First-principles data

When In2Al2As3P in Fmm2, #42 is calculated with HSEsol, the theoretical band gap E_g is 1.6 eV.

When InP (F-43m) is measured, the static permittivity is 12.1 (298 K, at 1 MHz). We ran DFT (PBEsol) on cubic indium(III) phosphide in F-43m, #216 (remark: doubtful) and found that its static dielectric constant κ is 16.

We ran rVV10 on MnNBr in P-6m2, #187 (under 4 GPa pressure) (remark: not the ground state) and found that its total magnetic moment per atom is 1.3 Bohr magnetons per atom.

When CuPt2FeO4 in C2/m, #12 is calculated with DFT (PBE), the formation energy from the elements is -0.7 eV atom⁻¹.

We ran DFT (PBEsol) on GaSbP2 in P-4m2 and found that its min. optical phonon freq. at Γ (imag. as negative) is 37.62 1/cm.

We ran DFT-LDA on a two-dimensional crystal of Bi2SeTe2 and found that its theoretical minimum direct energy gap is 1.184 eV.

We ran DFT (PBE) on β-gallia in C2/m, #12 (+3% axial strain in the [010] direction) and found that its d_max from Ga to its first coordination shell is 2.154 Å and its mean strain normal to the load axis is -0.807 %.

When Ru3Ga2Sb2 in C2/m is calculated with PET-OMat-S (machine-learned potential), the compression modulus is 101 GPa.

We ran PET-OMAD-S (machine-learned potential) on ordered Cd0.5Zn0.5S in P3m1, #156 (remark: without LO-TO splitting) and found that its highest-frequency Γ mode without LO–TO splitting is 322 1/cm.

We ran DFT (PBEsol) on Rb3Ge3Br2ClI6 in Cm, #8 (-1.5% isotropic strain within the (001) plane) and found that its d_max from Br to its first coordination shell is 2.555 Å and its out-of-plane strain normal to (001) is 1.765 %.

We ran hybrid DFT (HSE06) on ScGaAl2N4 in P-42m, #111 and found that its theoretical band gap E_g is 4.3 eV.

When Ag6SiCrO8 in R3, #146 (lattice fixed to that of Ag6SiMoO8) is calculated with DFT (PBE) (remark: doubtful), the average nearest-neighbor distance is 1.862 Å and the mean bond length between the Cr site and its 4 nearest neighbours is 1.678 Å.

When YInSi2O7 in C2, #5 (-3% axial strain in the [001] direction) is calculated with DFT (PBE), the volume per atom is 13 Å^3/atom.

When Ni3Au3Sn2 in Amm2, #38 is calculated with MACE-MPA-0 (machine-learned potential), the min. optical phonon freq. at Γ (imag. as negative) is 16.03 1/cm.

We ran hybrid DFT (HSE06) on InGaAlAs3 in Fdd2 and found that its theoretical band gap E_g is 1.4 eV.

When Li2BiNbO6 in Amm2 is calculated with DFT (PBEsol), the volume per atom is 15 Å^3/atom.